formula  system  functional  remark  position of the slab's highest filled level prior to reaction, with the vacuum level set to zero [eV]  slab LUMO energy vs. vacuum before the reaction step [eV]
a-SiO2 (1.4 free OH nm⁻²)  etch step (*O)3Si(OH) + HF(g) + NH3(g) → (*O)2SiF(OH) + *OH + NH3(g) (HF breaking the Si-O back bond, with NH3 as the proton's relay), initial d(Si-O) = 1.62, 1.63, 1.65, 1.66 Å at the reacting Si, 1.66 Å bond broken, cell area 1.45 nm²  r2SCAN+rVV10  one patch of a glass that a learned potential made; one site of one small amorphous model; the surface is metastable, as it has a lower form  -8.00  -2.22
H-Si(110) surface with each top Si atom singly terminated  etch step (*Si)(*SiH)Si(OH)2 + H2O(g) + NH3(g) → (*Si)Si(OH)3 + *SiH2 + NH3(g) (H2O breaking the Si-Si chain bond, with NH3 as the proton's relay; once the site has reacted with 1 H2O), simulation cell of 1.25 nm²  r2SCAN+rVV10  its k-points omit Γ, so the gap may be too wide  -5.18  -3.14
F/NH-terminated a-Si3N4 (4.3 F/nm², 4.3 NH/nm²)  etch step (*N)2(*NH)SiF + F2(g) → (*N)2SiF2···*NHF (F2 adding across the Si-N back bond (to *NH)), at the Si initially bonded to F (1.59 Å) and three N (1.69, 1.80 and 1.84 Å), 1.16 nm² cell  r2SCAN+rVV10  one patch of a glass that a learned potential made; one site of one small amorphous model; the surface is metastable, as it has a lower form  -6.24  -2.20